{"compound": "tetragonal Ba₂AuInO₄", "space_group": "No. 123", "system": "Co(Au) defect, site fraction 1/4", "method": "hybrid DFT (HSE06)", "remark": "doubtful", "theoretical maximum gap around the Fermi energy [eV]": 2.239}
{"compound": "In5P2As3", "space_group": "I-4m2", "method": "r2SCAN+D4", "formation enthalpy [eV atom⁻¹]": -0.4}